With r2SCAN+rVV10, we obtain for an Al atom (in C2H6Al; bonded to 2 C, and to 2 O of the surface) of the adsorbed product of the step O-H* + AlMe3 → O-AlMe2* + CH4 on low quartz SiO$_2$(10$\bar{1}$0) with 7.6 vicinal hydroxyls per nm² (surface concentration Γ = 0.76 nm⁻²) (remark: the product may have lower forms) a bond length Al-C of 1.95 Å, a shortest bond length Al-O (to the surface) of 1.80 Å, a longest bond length Al-O (to the surface) of 1.98 Å and a height above the adsorbate-free surface's top heavy atom of 1.0 Å.